Simulation summary

Sc₂Se₂O₆ClF (space group Pm) was studied in SevenNet-l3i5 (machine-learned potential) (remark: doubtful: the cell and its end members may not have kept one structure), where its alloy formation enthalpy from the P1̄ parent compounds ScSeO₃F and ScSeO₃Cl equals 40.37 meV per atom.